DFT results

compound; functional; remark; result
Fd-3m LiGa(110) on P42/nmc HfO2(100); r²SCAN+rVV10 with HSE06 band edges; this method failed a lab check: a barrier's change between two metals on one substrate; "n-type SBH 2.00 eV; p-type SBH 4.30 eV"
face-centered cubic Pd(100) on a tetragonal Mo2B(001) substrate; r²SCAN+rVV10; -; "work of separation (WoS) 5.52 J m-2; shortest distance across the interface 2.60 angstrom; Φ(Pd) − Φ(Mo2B) 0.199 eV"
orthorhombic FeAl6(111) on a TaN(10-11) [P-62m] substrate; r²SCAN+rVV10; -; "work of separation (WoS) 2.48 J m-2; shortest distance across the interface 1.83 angstrom; Φ(FeAl6) − Φ(TaN) 0.254 eV"
Fd-3m YPt2(100) on Pmc21 AlInN2(010) [wurtzite (10-10)]; r²SCAN+rVV10 with HSE06 band edges; this method failed a lab check: a barrier's change between two metals on one substrate; "n-type SBH 0.914 eV; p-type SBH 1.60 eV"
rhombohedral NaYS2(10-14)/cubic SiGe(110); r²SCAN+rVV10 with HSE06 band edges; -; "hole barrier from NaYS2 into SiGe -2.55 eV; electron barrier from SiGe into NaYS2 -0.373 eV"
AuPd electrode on amorphous HfO2; r²SCAN with HSE06 band edges; "a learned potential made the glass; doubtful"; p-type SBH 2.79 eV
cubic Mg2Si(111)/chalcopyrite CaGeN2(001); r²SCAN+rVV10 with HSE06 band edges; -; "hole barrier from Mg2Si into CaGeN2 1.88 eV; electron barrier from CaGeN2 into Mg2Si -1.59 eV"
cubic ZnTe(100)/sodalite-type Ca4Al6O13(100); r²SCAN+rVV10 with HSE06 band edges; -; "hole barrier from ZnTe into Ca4Al6O13 2.42 eV; electron barrier from Ca4Al6O13 into ZnTe -1.15 eV"
rhombohedral CaCN2(01-12)/cubic CaSe(100); r²SCAN+rVV10 with HSE06 band edges; -; "hole barrier from CaCN2 into CaSe -1.12 eV; electron barrier from CaSe into CaCN2 0.883 eV"
cubic ZnTe(110)/SiO2(100) [P41212]; r²SCAN+rVV10 with HSE06 band edges; -; "hole barrier from ZnTe into SiO2 3.06 eV; electron barrier from SiO2 into ZnTe -2.46 eV"
monolayer PtTeS stacked on monolayer ZrSe2; HSE06 with r²SCAN's spin-orbit shift; -; "computed energy gap of ZrSe2 1.08 eV; computed energy gap of PtTeS 1.23 eV"
monolayer PbFI stacked on monolayer GeH; r²SCAN+rVV10 with HSE06 band edges; -; electron barrier from GeH into PbFI -1.03 eV